Ba<sub>2</sub>ScSbO<sub>6</sub> in Fm-3m, cubic, (001) biaxial strain, ε<sub>∥</sub> = +2.25%, ε<sub>⊥</sub> = 0
functional: r²SCAN
remark: without LO-TO splitting
ω<sub>max</sub>(Γ): 703 cm-1

CuSn<sub>3</sub>O<sub>4</sub> in Pmm2, orthorhombic
functional: rVV10
DOS near E<sub>F</sub> (about ±0.2 eV): 0.215 states/eV per atom
modulus of rigidity (Hill average): 21.17 GPa
Young's modulus E in the Hill approximation: 53.02 GPa
ν (Hill average): 0.253

Mo3TiC4 in Cmmm
functional: PBEsol
cell volume per atom: 10.0 Å³/atom

SrAgO<sub>2</sub> in C2/m, monoclinic, +2.4% uniaxial deformation along [001], cell otherwise fixed
functional: r²SCAN
mean nearest-neighbour (NN) spacing: 2.178 Å
d<sub>min</sub>(Ag–first shell): 2.057 Å
maximum first-shell bond length around silver: 2.098 Å